First-principles data

CdK₂Si [Cmcm, #63] was studied in HSE06, where its calculated band gap equals 0.47 eV.